Simulation summary

- zincblende Si<sub>0.5</sub>Ge<sub>0.5</sub>, v<sub>Ge</sub>–F<sub>i</sub>, atomically ordered alloy, net magnetization 0 μB/cell (q = +1), 1 μB/cell (q = 0): DD-r2SCAN (remark: the same atoms are lower as another defect; one charge is never the lowest (negative U)) transition level above valence band (+1/0) 0.09 eV, transition level below conduction band (+1/0) 1.00 eV
- transition state for conversion of TaF<sub>5</sub> and HI into TaF<sub>4</sub>I and HF by homogeneous vapor-phase protonolysis, on the singlet surface: ωB97X-D3(BJ) H-F distance (forming bond) 1.26 Å, H-F Mayer bond order (forming bond) 0.32
- F dopant at the O site of amorphous In-Ga-O with cation ratio In:Ga = 1:1, E<sub>F</sub> at the conduction band edge, referenced to half the total energies of F<sub>2</sub> and O<sub>2</sub>: HISS (remark: a learned potential made the glass; not checked against measurements; some sites trap no further electrons) standard deviation over sites of the formation energy (charge +1) 0.28 eV
- the gas-phase dissociative ionization e⁻ + SiF3(NEt2) → SiF3⁺ + NEt2 + 2 e⁻: PBE0-D3(BJ)//ωB97X-D3(BJ) (remark: not checked against measurements) thermochemical threshold energy at 0 K 13.53 eV
- amorphous In-Ga-Zn-O (In:Ga:Zn = 3:1:2), In atom (neighbours O at 2.07, 2.11, 2.11 and 2.16 Å; nearest metal Zn at 3.16 Å; 2.31 Å from the defect) at an O vacancy (charge +2; the missing O was bonded to 3 In and 1 Ga; nearest metals Ga at 2.2 Å, In at 2.3 Å, In at 2.4 Å, In at 2.5 Å and Zn at 3.2 Å): r2SCAN (remark: not checked against measurements; a learned potential made the glass; without the cell's charged background, about 0.2 eV higher per unit of positive charge; with the core hole its sign may differ) initial-state In 1s binding-energy shift (relative to its element's mean in the defect-free film) 0.83 eV, initial-state In 1s binding-energy shift (relative to the same atom without the defect) 0.61 eV
- N on O's site in amorphous In-Ga-Zn oxide (In:Ga:Zn = 1:1:4), charge 0, with N bonded to Ga at 1.89 Å, Zn at 1.90 Å, Zn at 1.91 Å: r2SCAN (remark: a learned potential made the glass) Bader charge of that N -1.14 e
- amorphous Si<sub>3</sub>N<sub>4</sub> (NH<sub>2</sub>: 4.3 nm⁻², NH: 4.3 nm⁻²), Si atom (bonded to 4 F, and to N of the surface) of intact adsorbed SiF4, coverage = 0.86/nm2: HSE06 ΔSCF on r2SCAN+rVV10 geometries (remark: not checked against measurements; one small patch, and a learned potential made the glass; the surface is metastable, as it has a lower form; at best metastable, as a reacted form is lower) core-level Si 2p3/2 binding-energy shift (relative to Si bonded to 4 F in gaseous SiF4) -3.69 eV
- β-Ga2O3 in C2/m, vacancy of Ga, charge -1, spin 1, on the Ga site with 4 O at a mean 1.84 Å, about C2h symmetry: r2SCAN on HSE06 geometries net spin on all the Ga atoms -0.04 electrons, net spin on all the O atoms 2.04 electrons